Simulation summary

| crystal | space group | functional | formation energy [eV per atom] |
|---|---|---|---|
| Au₅InSi | P4/mmm, #123 | r2SCAN meta-GGA | -0.07 |